Calculated properties

Formula  Symmetry  System  Theory  Remark  Result  observed
Sc3Ni4Ge4  #71  r²SCAN geometry, a < b < c setting  LAK + Boltzmann transport with a constant mean free path  the same calculation in r2SCAN missed its lab check  apparent carrier density from the size of the mean Hall coefficient at 295 K 4.17 ×10²² cm⁻³; Hall mobility at 295 K per nm of mean free path 0.610 cm²/(V s)  -
gas-phase dissociative electron attachment e⁻ + InH2(NHtBu) → InH2⁻ + NHtBu  -  -  CCSD(T)//ωB97X-D3(BJ)  not checked against measurements  thermochemical threshold energy at 0 K 1.71 eV  -
Ta3Ge  I-4  -  DFT-r2SCAN  -  lattice constant a 10.353 Å; lattice constant c 5.159 Å  a = 10.342, c = 5.153 Å (Fe3P type, X-ray powder diffraction)
removal of one fluorine atom from an isolated NbF3Cl2 molecule to leave NbF2Cl2  -  -  ωB97M-V//ωB97X-D3(BJ)  not checked against measurements  bond dissociation energy at 0 K 4.77 eV  -
bare Pt(111)  -  ordered monolayer of the thiol C12H26S (R-SH → RS* + ½ H2, R = dodecyl), 5 molecules per nm², 1 per cell  optB88-vdW on rev-vdW-DF2 geometries  this kind of calculation missed its lab check; such changes were mostly too negative; noisy by about 0.05 eV  change in work function on coating -2.32 eV  -
amorphous InGaZnO4 of low density (5.53 g/cm³)  -  O atom (bonded to 3 In and 1 Zn; 3.42 Å from the defect) at an O vacancy (charge 0; the missing O was bonded to 1 In, 1 Ga and 1 Zn; nearest metals Zn at 2.2 Å, In at 2.2 Å, Ga at 2.6 Å, Zn at 3.2 Å and Zn at 3.3 Å)  LAK on r²SCAN geometries  such values missed their lab check; a learned potential made the glass; it may ionize in a larger cell  quadrupole coupling C_Q of ¹⁷O -1.68 MHz  -
FE BaTiO3 (tetragonal, P4mm, (001) orientation) between the Ru-terminated faces of two RuAl(001) electrodes shorted together  -  16 cation planes thick, ending in TiO2 below and BaO above, CsCl-type RuAl strained to fit the film, abrupt single-domain model, polarized toward the top interface  r²SCAN+rVV10  not checked against measurements; the electrode is strained by up to 5.9%  out-of-plane strain in the film's middle (relative to the bulk at the same in-plane lattice) -0.9 %  -
Ru at the Σ11 (113)[1-10] symmetric tilt grain boundary in fcc Rh  -  substitutional at Rh site, 2.78 solute atoms/nm²  LAK + Landauer transport  the same calculation in r2SCAN missed its lab check on pure metals' clean boundaries; the solute hardly binds there; the solute's site lies off the boundary plane; may not be converged  specific resistance added to the clean boundary's 0.030 fΩ m²; specific resistance 0.216 fΩ m²; mean electron reflection probability 34.0 %; Landauer conductance per area 1.572 ×10¹⁵ S/m²  -
gas-phase ion-pair formation e⁻ + NMe3 → CH2NMe2⁺ + H⁻ + e⁻  -  parent molecule: trimethylamine  B2GP-PLYP-D3(BJ)//ωB97X-D3(BJ)  not checked against measurements  thermochemical threshold energy at 0 K 8.76 eV  -
Li2PdSb  #216  structure optimized with r2SCAN  PBEsol + Boltzmann transport with a constant mean free path  not checked against measurements  transverse orbital magnetoresistance Δρ/ρ (averaged over three axes, with field times mean free path at 100 T nm) 0.54 %; transverse orbital magnetoresistance Δρ/ρ (averaged over three axes, with field times mean free path at 1000 T nm) 19 %; longitudinal orbital magnetoresistance Δρ/ρ (averaged over three axes, with field times mean free path at 100 T nm) 0.50 %; longitudinal orbital magnetoresistance Δρ/ρ (averaged over three axes, with field times mean free path at 1000 T nm) 16 %  -
ZrCp(NMe2)3 adsorbed on amorphous HfO2 with 6.7 OH per nm²  -  0.84 intact molecules per nm²  r²SCAN+rVV10  one small patch, and a learned potential made the glass; a bond of the surface opens  deformation energy of the surface 1.02 eV; deformation energy of the adsorbate 1.47 eV; interaction energy of the deformed adsorbate and surface -4.13 eV; nonlocal dispersion term of the adsorption energy -0.67 eV  -
conversion of Ta(NH)F3* + H* to Ta(NH)F2* + HF* on the N termination of ε-TaN(10-11)  -  -  harmonic transition-state theory on rev-vdW-DF2  this method missed its lab check on barriers; only an estimate, as no saddle converged; a reactant or product has no intact minimum  log10 of the forward rate constant in s⁻¹ (200 °C, per site at unit coverages) -15.6; log10 of the forward rate constant in s⁻¹ (300 °C, per site at unit coverages) -10.4; log10 of the forward rate constant in s⁻¹ (400 °C, per site at unit coverages) -6.8  -
amorphous In-Ga-Zn oxide (In:Ga:Zn = 3:1:1)  -  In atom (bonded to 5 O at 2.10 to 2.24 Å), defect-free, quenched sample 4  DFT-r2SCAN  such values missed their lab check, which had only other elements; a learned potential made the glass  quadrupole coupling C_Q of ¹¹⁵In 167 MHz; field-gradient asymmetry η 0.53  -
clean AlAs(110)  -  band of the symmetric C-H stretch of CH3 bonded to C (3 modes per cell) at the reacting site after the step AsH2C(CH3)3(g) → AsHC(CH3)3* + H* (at two bonded surface atoms (bare Al and bare As)), A_cell = 1.4 nm²  DFT-PBEsol  the product may have lower forms  harmonic wavenumber (intensity-weighted mean) 2908 cm-1  -
lone zirconium adatom on the graphene surface  -  -  rev-vdW-DF2  the same calculation in r2SCAN+rVV10 missed its lab check on barriers  hopping diffusion barrier in the easiest direction 0.588 eV  -
Rh(CH2CHCH2)3 + SiH2I2 → Rh(CH2CHCH2)2I + SiH2ICH2CHCH2 (gas-phase ligand exchange)  -  -  transition-state theory with Eckart tunneling on PBE0-D3(BJ)//ωB97X-D3(BJ)  not checked against measurements  log10 of the rate constant in cm³ molecule⁻¹ s⁻¹ (100 °C, high-pressure limit) -18.8; log10 of the rate constant in cm³ molecule⁻¹ s⁻¹ (200 °C, high-pressure limit) -18.3; log10 of the rate constant in cm³ molecule⁻¹ s⁻¹ (300 °C, high-pressure limit) -17.9; log10 of the rate constant in cm³ molecule⁻¹ s⁻¹ (400 °C, high-pressure limit) -17.6  -